DFT results

revPBE gives MnNiAs [P6̄2m, No. 189] (at p = 6 GPa) a net spin moment of 0.83 Bohr magnetons per atom. PET-OMAD-S+D3(BJ) (machine-learned potential) predicts that Hf₃ZrS₃Se₅ [P3m1, No. 156] has a volume of 21.6 A^3/atom. MACE-MPA-0 (machine-learned potential) gives V2O4Se [C2/m] (at 6 GPa) a volume of 18.1 A^3/atom. PET-OMat-S (machine-learned potential) gives InC6 [P6/mmm] a Voigt–Reuss–Hill shear modulus of 59.89 GPa, a polycrystalline Young's modulus (Hill) of 148.4 GPa, an elastic modulus C11 of 474.7 GPa, an elastic modulus C12 of 89.69 GPa, an elastic modulus C13 of -33.11 GPa and an elastic modulus C33 of 112.4 GPa.